Calculated properties

Within r²SCAN ΔSCF, an In atom (with a share of the trapped electrons; neighbours O at 2.13, 2.16, 2.16 and 2.20 Å; nearest metal In at 2.84 Å; 1.89 Å from the defect) at an O vacancy holding one H (charge -1; as H on metal; the missing O was bonded to 3 In; nearest metals In at 1.6 Å, In at 1.9 Å, In at 2.1 Å, Zn at 3.0 Å and Zn at 3.3 Å) in amorphous InGaZnO4 of low density (4.75 g/cm³) (remark: not checked against measurements; a learned potential made the glass; it may ionize in a larger cell; metals trap two of the electrons, and in HSE06 such forms are almost never as stable as charge +1; without the cell's charged background, about 0.2 eV higher per unit of positive charge) is found to have a core-level In 3d binding-energy shift (relative to its element's mean in the defect-free film) of -0.85 eV.